Simulation summary

NbAg₃ (Pm-3m)
functional: rev-vdW-DF2
remark: doubtful: it includes the strain energy of another functional's geometry
formation energy: 0.56 eV/atom

ordered Sr₀.₅Ca₀.₅O (P-3m1)
functional: r2SCAN+rVV10
remark: doubtful: it includes the strain energy of another functional's geometry
formation energy: -3.05 eV/atom

WTi2IrO8 (Cmm2)
functional: r2SCAN meta-GGA
theoretical band gap: 0.00 eV

MgCdHg₂S₄ (P3m1), on the lattice of MgCdHg2Se4
functional: HSE06 hybrid DFT
theoretical band gap: 0.85 eV